Task: estimate the DFT-HSE06 result for the (110) surface of Ru4IrNiAl4 (P4mm) (8.3 Å film).
Answer: vacuum work function 4.9 eV

Q: What does r²SCAN+SOC give for the (10-10) face of hexagonal LaPdIn (P-62m) (13.1 Å thick film)?
A: The vacuum work function is 2.8 eV.

Q: What does AM05 give for the (110) face of cubic TiTaW2 (F-43m) (9.0 Å thick film)?
A: The vacuum work function is 4.2 eV.

Task: estimate the HISS result for the (101) face of tetragonal Ti2RuNi2Al5 (P4/mmm) (8.6 Å thick film).
Answer: vacuum work function 3.9 eV

Task: estimate the EV93 result for a (001) film of NbNi2 (around 11 Å in thickness, indices relative to the ordered structure's axes, outermost Nb exchanged for W).
Answer: vacuum work function 4.4 eV

Q: What does DFT-PBEsol give for the (101) face of tetragonal Ti4NbGa3 (I4/mcm) (11.2 Å thick film)?
A: The vacuum work function is 3.9 eV.

Q: What does DFT-PBEsol give for the (10-10) face of hexagonal CaY3 (P63/mmc) (12.6 Å thick film)?
A: The vacuum work function is 3.2 eV.

Q: What does v2-sregTM give for the (100) face of tetragonal CaMgBi (I4/mmm) (9.0 Å thick film)?
A: The vacuum work function is 3.7 eV.

Q: What does r²SCAN+D3(BJ) give for the (001) face of tetragonal Ti4VN4 (I4/m) (6.3 Å thick film)?
A: The vacuum work function is 2.9 eV.

Task: estimate the DFT-PBEsol result for the (001) face of tetragonal Pt2Cu (I4/mmm) (16.7 Å thick film).
Answer: vacuum work function 5.8 eV

Q: What does DFT-PBEsol give for the (010) face of monoclinic NbMo5 (C2/m) (4.5 Å thick film)?
A: The vacuum work function is 4.5 eV.

Task: estimate the BEEF-vdW result for the (110) face of tetragonal CoPtNi3Al3 (P4mm) (10.0 Å thick film).
Answer: vacuum work function 5.1 eV

Q: What does DFT-r2SCAN give for the (001) face of orthorhombic TiCuB (Cmcm) (4.5 Å thick film)?
A: The vacuum work function is 4.2 eV.

Task: estimate the DFT-HSE06 result for the (110) face of tetragonal Ru3PtGeSi3 (P4mm) (10.6 Å thick film).
Answer: vacuum work function 4.9 eV

Q: What does HISS give for the (10-10) surface of Hf4In2BN (P-3m1) (5.8 Å film)?
A: The vacuum work function is 4.2 eV.

Task: estimate the DFT-r2SCAN result for the (11-20) face of rhombohedral V3AgS6 (R-3) (10.9 Å thick film).
Answer: vacuum work function 5.7 eV